Simulation summary

Q: What does DFT-HSE06 give for Ba$_3$HfMn$_2$O$_9$ (space group P$\bar{3}$m1, No. 164) (+3% shear strain between [0001] and [11-20])?
A: The net magnetic moment is 0.00 μB per atom.

Q: What does r2SCAN+D3(BJ) give for Na$_2$H$_{16}$SO$_{12}$ (space group P$\bar{1}$, No. 2) (+1.5% biaxial strain in the (001) plane)?
A: The mean electron effective mass is 0.52 electron masses.

Task: estimate the TASK result for Pt5NiAu4 (space group P4/mmm).
Answer: density of states within about 0.2 eV of the Fermi level 0.622 states/eV per atom, spin polarisation near the Fermi level -24.00 % and largest spin moment on one atom 1.097 μB

Task: estimate the DFT-PBEsol result for Au$_2$In (space group P6$_3$/mmc, No. 194).
Answer: density of states within about 0.2 eV of the Fermi level 0.247 states/eV per atom